{"formula": "Mo1 N1 Nb1", "sg": "P3m1", "case": "(11-20) surface, 6.2 Å thick", "xc": "r²SCAN", "electron work function [eV]": 3.59}
{"formula": "HfPd2Ag", "sg": "P4/mmm", "case": "(110) surface, 7.2 Å film", "xc": "r2SCAN+SOC", "E_surf [J m-2]": 1.48}
{"formula": "Ni1 Pd3 S4", "sg": "P42/m", "case": "neutral S-site vacancy, 32 atoms/cell", "xc": "r²SCAN", "calculated HOMO-LUMO energy gap ΔE_HL [eV]": 0.000}
{"formula": "Pd2AuSn", "sg": "P4/mmm", "case": "neutral Pd-on-Au antisite, 32-atom cell", "xc": "r²SCAN", "average nearest-neighbor outward relaxation at the defect site [Å]": -0.020, "maximum host-atom displacement Δr_max [Å]": 0.078}